Computed values

| formula | case | theory | remark | permeation activation energy E_P (maximum along the most favorable pathway through the glass, measured from the free gas) [eV] | E_TS − E_min for diffusion (TS: highest point of the easiest path through the glass, min: lowest-energy site) [eV] |
|---|---|---|---|---|---|
| TiO2 in the amorphous state | one Ar atom, one amorphous cell, at the diffusion path's bottleneck, nearest atom 1.16 Å from its center in the gas-free matrix, minimum penetrant–matrix distance Ar–Ti 2.50 Å | r2SCAN on r2SCAN+rVV10 geometries | not checked against measurements; a learned potential made the glass; bonds of the glass change; the gas only turns or shifts at the saddle; the barrier is only a lower bound for its path; a lower path may be missing | 4.64 | 3.47 |